formula, symmetry, system, functional, result
In4P3Sb, -, "(11-20) slab, about 11 Å thick ({110} on the underlying cubic axes), with Bi for the outermost Sb", DFT-PBEsol, average nearest-neighbor distance 2.569 Å; thickness between the outermost atoms 10.05 Å; distance from a substituted site to the nearest host atom in the film 2.842 Å
orthorhombic YScAg4(100) slab, "Cmmm, No. 65", 5.1 Å film, DFT-r2SCAN, average nearest-neighbor distance 2.855 Å; separation of the film's two opposite outermost atomic planes 2.958 Å; shortest interatomic distance 2.823 Å
tetragonal LaPdGe2Si(100) slab, "I4mm, No. 107", 6.7 Å film, DFT-r2SCAN, average nearest-neighbor distance 2.603 Å; separation of the film's two opposite outermost atomic planes 4.739 Å; shortest interatomic distance 2.397 Å
half-Heusler MgPdSb(110) slab, -, 19.9 Å film, DFT-r2SCAN, average nearest-neighbor distance 2.681 Å; separation of the film's two opposite outermost atomic planes 17.99 Å; shortest interatomic distance 2.582 Å
AuCu2, I41/amd, "(001) surface, 23.0 Å film", DFT-r2SCAN, average nearest-neighbor distance 2.608 Å; separation of the film's two opposite outermost atomic planes 20.93 Å; shortest interatomic distance 2.541 Å
monoclinic MnAu2Ag6(001) slab, "C2/m, No. 12", 6.0 Å film, DFT-PBEsol, average nearest-neighbor distance 2.783 Å; separation of the film's two opposite outermost atomic planes 3.998 Å; shortest interatomic distance 2.725 Å
orthorhombic Cu2AlTeSe2(100) slab, "Cmc2_1, No. 36", 5.9 Å film, DFT-r2SCAN, average nearest-neighbor distance 2.359 Å; separation of the film's two opposite outermost atomic planes 4.230 Å; shortest interatomic distance 2.311 Å
YNpSb2, P4/mmm, "(110) surface, 6.1 Å film", DFT-PBEsol, average nearest-neighbor distance 3.056 Å; separation of the film's two opposite outermost atomic planes 3.581 Å; shortest interatomic distance 3.050 Å
Hf2CoNi6, C2/m, "(001) surface, 17.8 Å film", DFT-r2SCAN, average nearest-neighbor distance 2.443 Å; separation of the film's two opposite outermost atomic planes 16.06 Å; shortest interatomic distance 2.322 Å
GeO2, C2/m, "(001) surface, 15.1 Å film", DFT-HSE06, average nearest-neighbor distance 1.860 Å; separation of the film's two opposite outermost atomic planes 15.36 Å; shortest interatomic distance 1.798 Å
SrScP, -, "(100) slab, about 10 Å thick (on the ordered crystal's own axes), with Zr for the outermost Sc", DFT-PBEsol, average nearest-neighbor distance 2.780 Å; thickness between the outermost atoms 8.486 Å; distance from a substituted site to the nearest host atom in the film 2.524 Å
Cd2Zn3S3Se2, Imm2, "(100) surface, 6.0 Å film", DFT-HSE06, average nearest-neighbor distance 2.391 Å; separation of the film's two opposite outermost atomic planes 4.545 Å; shortest interatomic distance 2.307 Å